compound, space group, method, result
cubic double perovskite Sr2AlTaO6, -, HSEsol, mean atomic volume 12 A^3/atom
Sc2GeS4, Pnma, HSE06 hybrid DFT, net spin moment 0.0 Bohr magnetons per atom